Simulation summary

peroxide defect formed by hole self-trapping (charge state +2) in a-InGaZnO4, charge +2, as a peroxide ion, with O bonded to Ga at 1.89 Å, In at 2.35 Å, and O bonded to Zn at 2.01 Å, In at 2.21 Å | DFT-r2SCAN (remark: a learned potential made the glass) | bond distance R_O–O 1.493 Å | ω_max of the defect (harmonic, host fixed) 879 1/cm | avg. Bader charge per atom of that O -0.72 e
CH3CNHCH3/Rh(111) adsorption system | r2SCAN+rVV10//rev-vdW-DF2 (remark: the same calculation in rev-vdW-DF2 missed its lab check; the slab's lower magnetic state isn't used) | formation energy referenced to gas-phase CH4, NH3 and H2 1.78 eV
short-circuited metal-insulator-metal stack (metal: Pt(111), insulator: wurtzite AlN(0001)), 16 cation planes thick, fcc Pt strained to fit the film, abrupt single-domain model, at the interface that the polarization points away from | r2SCAN+rVV10 (remark: not checked against measurements; an electrode reconstructed) | out-of-plane separation Δz between the film's outermost cations and the electrode's terminating plane 2.64 Å | electrode rumpling (first atomic layer) 0.34 Å | Bader charge per unit area of the electrode half nearer the interface 1.26 e/nm² | average net Bader charge of the outermost N in the film -1.94 e | largest outward offset of the film's N from its terminal cation layer 0.53 Å
neutral Tc atom interacting with a neutral Ru atom in vacuum, lowest unrestricted SCF solution located | scalar-relativistic CCSD(T) (remark: less sure, as one determinant describes the pair poorly; unlike r2SCAN's) | number of spin-up minus spin-down electrons with the atoms 2 Å apart 1
free-standing (110) film of 7 cation layers cut from zinc blende (F-43m) GaN, indexing cell: 4.5 × 4.5 × 4.5 Å, adsorbates: none | HSE06 on r2SCAN+rVV10 geometries (remark: not checked against measurements; the k-mesh can miss a band edge) | depth of the bulk conduction band minimum below the mean vacuum level of the two faces 3.58 eV
the gas-phase reaction Co(acac)2 → Co(acac) + acac, acac: acetylacetonato | a collision-limit estimate on PBE0-D3(BJ) (remark: not checked against measurements) | upper-limit estimate of log10(k∞ / s⁻¹) at T = 200 °C -28.0 | upper-limit estimate of log10(k∞ / s⁻¹) at T = 300 °C -19.5 | upper-limit estimate of log10(k∞ / s⁻¹) at T = 400 °C -13.5
SiO2 on Si(001) under 1.5% biaxial tension, Si atom (bonded to 4 Si at 2.35 to 2.37 Å; 2.6 Å from the defect's centre; 8.7 Å into the Si from the interface) at interstitial H (charge -1; 8.8 Å into the Si from the interface) in a stack | HSE06 ΔSCF (remark: atoms' shifts narrowly missed their lab check; one small model of the interface; the frozen core made Si's shifts 12% too large in test molecules) | ΔBE (Si 2p, same atom, with defect minus without) -0.64 eV
IrF/Ir(211) adsorption system | RPBE//rev-vdW-DF2 (remark: the same calculation in rev-vdW-DF2 missed its lab check) | formation energy with Ir(s), HF(g) and H2(g) as reference states -0.16 eV